DFT results

- conversion of adsorbed Al(CH3)2Cl and adsorbed TaF5 into adsorbed Al(CH3)2ClF and adsorbed TaF4 on Al-terminated Al3Ta(110): rev-vdW-DF2 (remark: further bonds break past the saddle) d_TS(Ta-F), breaking bond 2.77 Å, Al-F bond length in the transition state (forming bond) 2.34 Å, magnitude of the TS imaginary frequency with the slab atoms held fixed 139 cm⁻¹, net Bader charge on the adsorbate in the activated complex -3.01 e, ZPE correction to the forward barrier -0.01 eV
- mono-Cl-terminated Si(100)-(2×1) (one Cl bonded to each dimer atom), etch step (*Si)2(*SiCl)GeCl + HCl(g) → (*Si)2GeCl2 + *SiHCl (HCl breaking the Ge-Si dimer bond; Ge in place of the reacting Si atom), 1.18 nm² slab cell: HSE06-D3(BJ)//r2SCAN+rVV10 (remark: not checked against measurements) initial-state adsorption energy E_ads (negative values indicate binding) -0.20 eV, ΔE_rxn (separated reactants → product) 0.28 eV
- elementary step SiCl2I2* + * → SiClI2* + Cl* on tetragonal WSi2(112) with Si termination: harmonic transition-state theory on rev-vdW-DF2 (remark: this method missed its lab check on barriers; an adsorbate has partly split; further bonds break past the saddle) log10 of the rate constant of the forward reaction in s⁻¹ at 200 °C 4.0, log10 of the rate constant of the forward reaction in s⁻¹ at 300 °C 5.5, log10 of the rate constant of the forward reaction in s⁻¹ at 400 °C 6.6
- single Cu adatom at a square-microfacet (A-type) step on the Pt(111) surface: r2SCAN+rVV10 (remark: the slab's magnetism may be an artefact) energy at the lower step edge relative to the terrace -0.839 eV
- wurtzite GaN doped with 41.7% Sc on the cation sites, (0001)-oriented film at -1% biaxial strain, single Ga28Sc20N48 special quasirandom structure: DFT (r2SCAN) (remark: the same calculation in HSE06 missed its lab check) calculated VBM–CBM gap (counting any defect levels) 3.2 eV
- low-density non-crystalline InGaZnO4 (mass density 5.53 g/cm³), O atom (of a hydroxyl; neighbours Zn at 1.94 Å (which has 4 O), Ga at 2.02 Å (5 O); H at 0.964 Å; 0.96 Å from the defect) at interstitial H (charge -1; as a hydroxyl; nearest metals Zn at 2.4 Å, Zn at 2.4 Å, Ga at 2.5 Å, In at 2.9 Å and Ga at 2.9 Å): HSE06 on r2SCAN geometries (remark: such values missed their lab check; a learned potential made the glass; metals trap two of the electrons, and in HSE06 such forms are almost never as stable as charge +1; includes a lasting rearrangement of the glass; the sign means little, as η is near 1) electric quadrupole coupling constant C_Q of the O-17 nucleus 6.69 MHz, EFG asymmetry parameter η 0.82
- Mo/N-terminated β-Mo2N(001) with adsorbed MoF4: r2SCAN+rVV10//rev-vdW-DF2 (remark: the same calculation in rev-vdW-DF2 missed its lab check on binding energies; may include the slab's own magnetism) harmonic-oscillator adsorption free energy at 10 Pa, 200 °C -4.32 eV, harmonic-oscillator adsorption free energy at 10 Pa, 300 °C -3.99 eV, harmonic-oscillator adsorption free energy at 10 Pa, 400 °C -3.67 eV
- loss of one F atom from adsorbed MoOF2 to the Mo(110) surface, leaving MoOF* and F*: harmonic transition-state theory on RPBE//rev-vdW-DF2 log10 of the rate constant of the forward reaction in s⁻¹ at 200 °C 7.1, log10 of the rate constant of the forward reaction in s⁻¹ at 300 °C 8.1, log10 of the rate constant of the forward reaction in s⁻¹ at 400 °C 8.8, base-10 logarithm of the per-site reverse rate constant in s⁻¹ at 300 °C and unit coverages 5.6
- isolated neutral Mn–Ni atom pair, pair potential normalized to the Coulomb repulsion of the bare nuclei, lowest electronic state obtained: scalar-relativistic r2SCAN (remark: not checked against measurements) interatomic screening function at 0.25 Å separation 0.188, interatomic screening function at 0.3 Å separation 0.145, interatomic screening function at 0.35 Å separation 0.115, interatomic screening function at 0.4 Å separation 0.0937, interatomic screening function at 0.45 Å separation 0.0730, interatomic screening function at 0.5 Å separation 0.0564
- hexagonal Ru (ruthenium) (P6_3/mmc), isolated [10-10] nanowire with a diameter of 0.86 nm, made, 20 atoms per unit cell: RPBE on rescaled r2SCAN geometries (remark: functionals differ widely on its moments) electronic density of states at the Fermi energy, N(E_F) 1.64 states/(eV atom)
- F atom transfer from adsorbed TiF4 to the Al-terminated Al3Ti(110) surface, leaving TiF3*: rev-vdW-DF2 (remark: this method puts whole depositions too far uphill) reaction energy relative to isolated adsorbed species, without coadsorbate interactions 0.85 eV
- the gas-phase ion-pair formation e⁻ + RhCl(PF3) → Rh(PF3)⁺ + Cl⁻ + e⁻: B2GP-PLYP-D3(BJ)//ωB97X-D3(BJ) (remark: not checked against measurements; a ground state's spin is unsure) 0 K thermochemical threshold energy 7.44 eV
- cubic GaAs (gallium arsenide) (F-43m), (111)[11-2] shear test under a steady hydrostatic tensile preload of 2 GPa, otherwise free to deform, stress and strain zeroed after preloading: DFT (r2SCAN) strain along the plane normal under 1.4% shear 0.0 %, strain along the plane normal under 3.5% shear 0.0 %, strain along the plane normal under 7% shear 0.1 %, strain along the plane normal under 10.5% shear 0.1 %, strain along the plane normal under 14% shear 0.2 %, strain along the plane normal under 17.5% shear 0.3 %
- loss of one H atom from adsorbed CH3C(C)NH2 to the Rh(111) surface, leaving CH3C(C)NH* and H*: harmonic transition-state theory on r2SCAN+rVV10//rev-vdW-DF2 (remark: the same calculation in rev-vdW-DF2 missed its lab check on barriers; the slab's lower magnetic state isn't used) log10 of the rate constant of the forward reaction in s⁻¹ at 200 °C 4.2, log10 of the rate constant of the forward reaction in s⁻¹ at 300 °C 5.9, log10 of the rate constant of the forward reaction in s⁻¹ at 400 °C 7.1, base-10 logarithm of the per-site reverse rate constant in s⁻¹ at 300 °C and unit coverages 5.5
- HCOOH* + Cl* → HCOO* + HCl* step on the (111) surface of Ni: optB88-vdW//rev-vdW-DF2 (remark: not checked against measurements) reaction energy relative to isolated adsorbed species, without coadsorbate interactions 0.89 eV
- the gas-phase dissociation HtBu-amd → (CH3)2CNHC(CH3)NC(CH3)3 + CH3, parent molecule: N,N'-di-tert-butylacetamidine: PBE0-D3(BJ)//ωB97X-D3(BJ) (remark: not checked against measurements) BDE at 0 K 3.32 eV